At the r2SCAN+rVV10 level, CdSbP (space group C2) shows a mean Cd Bader volume of 22.9 Å³, a mean Sb Bader volume of 31.6 Å³ and a mean P Bader volume of 24.2 Å³. At the r2SCAN+rVV10 level, Ga2CdTeSe3 (space group P1) shows a mean Cd Bader volume of 22.1 Å³, a mean Ga Bader volume of 15.5 Å³, a mean Te Bader volume of 38.7 Å³ and a mean Se Bader volume of 32.7 Å³. At the r2SCAN meta-GGA level, RuMgSc2 (space group P4/mmm) shows a mean Sc Bader volume of 12.9 Å³, a mean Mg Bader volume of 23.5 Å³ and a mean Ru Bader volume of 31.6 Å³. According to r2SCAN meta-GGA, Nd3NS3 (space group Pnma) has a mean Nd Bader volume of 19.2 Å³, a mean N Bader volume of 16.3 Å³ and a mean S Bader volume of 29.7 Å³. According to r2SCAN meta-GGA, B2 MgTm has a mean Tm Bader volume of 25.6 Å³ and a mean Mg Bader volume of 27.0 Å³. At the r2SCAN+U level, TiCaRbF6 (space group Imma) shows a mean Rb Bader volume of 27.2 Å³, a mean Ca Bader volume of 11.9 Å³, a mean Ti Bader volume of 8.3 Å³ and a mean F Bader volume of 15.9 Å³. At the r2SCAN meta-GGA level, BiMgRh2O6 (space group R3) shows a mean Bi Bader volume of 15.6 Å³, a mean Mg Bader volume of 5.0 Å³, a mean Rh Bader volume of 11.8 Å³ and a mean O Bader volume of 11.7 Å³. At the r2SCAN meta-GGA level, V5MoMn4 (space group P4/mmm) shows a mean V Bader volume of 11.5 Å³, a mean Mo Bader volume of 17.7 Å³ and a mean Mn Bader volume of 14.9 Å³. According to r2SCAN meta-GGA, double perovskite RuErBa2O6 has a mean Ba Bader volume of 22.2 Å³, a mean Er Bader volume of 11.9 Å³, a mean Ru Bader volume of 9.6 Å³ and a mean O Bader volume of 12.9 Å³. At the r2SCAN meta-GGA level, ZnCo6La12 (space group Im-3) shows a mean La Bader volume of 28.5 Å³, a mean Co Bader volume of 22.1 Å³ and a mean Zn Bader volume of 39.1 Å³. At the r2SCAN meta-GGA level, BiGaMg6 (space group Amm2) shows a mean Mg Bader volume of 12.0 Å³, a mean Ga Bader volume of 38.6 Å³ and a mean Bi Bader volume of 48.8 Å³. At the r2SCAN meta-GGA level, Zn5IrRh2Mg2 (space group P4/mbm) shows a mean Mg Bader volume of 6.0 Å³, a mean Rh Bader volume of 21.8 Å³, a mean Ir Bader volume of 23.2 Å³ and a mean Zn Bader volume of 14.5 Å³. According to r2SCAN meta-GGA, Au4ZrMg2Y (space group P4/mmm) has a mean Y Bader volume of 14.7 Å³, a mean Mg Bader volume of 6.2 Å³, a mean Zr Bader volume of 13.8 Å³ and a mean Au Bader volume of 29.0 Å³. According to r2SCAN+rVV10, CePbLi2Br8 (space group P-1) has a mean Li Bader volume of 4.0 Å³, a mean Pb Bader volume of 25.3 Å³, a mean Ce Bader volume of 18.8 Å³ and a mean Br Bader volume of 40.5 Å³. At the r2SCAN+rVV10 level, C16H15NO3S2 (space group P-1) shows a mean C Bader volume of 10.8 Å³, a mean H Bader volume of 6.5 Å³, a mean O Bader volume of 17.0 Å³, a mean N Bader volume of 13.6 Å³ and a mean S Bader volume of 16.5 Å³. According to r2SCAN+rVV10, C16H10O10Zn2 (space group P-1) has a mean Zn Bader volume of 10.8 Å³, a mean H Bader volume of 4.0 Å³, a mean C Bader volume of 8.8 Å³ and a mean O Bader volume of 15.9 Å³. At the r2SCAN meta-GGA level, Au4PdBa7 (space group Cm) shows a mean Ba Bader volume of 34.7 Å³, a mean Pd Bader volume of 43.0 Å³ and a mean Au Bader volume of 48.0 Å³. At the r2SCAN+U level, Ni3TiP4O16 (space group Pm) shows a mean Ni Bader volume of 8.5 Å³, a mean Ti Bader volume of 7.0 Å³, a mean P Bader volume of 2.8 Å³ and a mean O Bader volume of 13.7 Å³. According to r2SCAN meta-GGA, PbB2S4 (space group Cccm) has a mean Pb Bader volume of 25.1 Å³, a mean B Bader volume of 3.8 Å³ and a mean S Bader volume of 25.8 Å³. At the r2SCAN meta-GGA level, Ti8C2N3 (space group C2/m) shows a mean Ti Bader volume of 11.5 Å³, a mean C Bader volume of 13.6 Å³ and a mean N Bader volume of 11.6 Å³. At the r2SCAN meta-GGA level, Sn2YLa3 (space group Ibam) shows a mean La Bader volume of 28.9 Å³, a mean Y Bader volume of 22.5 Å³ and a mean Sn Bader volume of 45.9 Å³. According to r2SCAN+U, Pu2CsF8 (space group C2/m) has a mean Cs Bader volume of 32.0 Å³, a mean Pu Bader volume of 16.2 Å³ and a mean F Bader volume of 14.6 Å³. According to r2SCAN meta-GGA, WCa3N4 (space group Pnma) has a mean Ca Bader volume of 12.7 Å³, a mean W Bader volume of 12.8 Å³ and a mean N Bader volume of 18.3 Å³. At the r2SCAN meta-GGA level, FrRbO4 (space group C2/m) shows a mean Fr Bader volume of 39.5 Å³, a mean Rb Bader volume of 26.3 Å³ and a mean O Bader volume of 17.1 Å³. According to r2SCAN meta-GGA, ZnIr2Sc2 (space group C2/c) has a mean Sc Bader volume of 11.0 Å³, a mean Ir Bader volume of 25.6 Å³ and a mean Zn Bader volume of 15.5 Å³. At the r2SCAN meta-GGA level, filled skutterudite Pt4SrGe12 shows a mean Sr Bader volume of 18.6 Å³, a mean Pt Bader volume of 22.5 Å³ and a mean Ge Bader volume of 18.2 Å³. According to r2SCAN+rVV10, HfTh2Ca3As6 (space group C2/m) has a mean Ca Bader volume of 14.1 Å³, a mean Th Bader volume of 22.5 Å³, a mean Hf Bader volume of 15.0 Å³ and a mean As Bader volume of 34.3 Å³. According to r2SCAN+rVV10, PaAg2Na2Te4 (space group C2/m) has a mean Na Bader volume of 10.7 Å³, a mean Ag Bader volume of 21.7 Å³, a mean Pa Bader volume of 22.9 Å³ and a mean Te Bader volume of 43.0 Å³. According to r2SCAN+U, V9O22 (space group P2_1/m) has a mean V Bader volume of 6.7 Å³ and a mean O Bader volume of 14.1 Å³. According to r2SCAN+rVV10, YAsO3 (space group R-3) has a mean Y Bader volume of 14.1 Å³, a mean As Bader volume of 17.8 Å³ and a mean O Bader volume of 16.5 Å³. According to r2SCAN meta-GGA, LaLu3S6 (space group P21/m) has a mean La Bader volume of 20.3 Å³, a mean Lu Bader volume of 13.9 Å³ and a mean S Bader volume of 27.9 Å³. According to r2SCAN meta-GGA, Au3Ho (space group Pmmn) has a mean Ho Bader volume of 14.3 Å³ and a mean Au Bader volume of 21.2 Å³.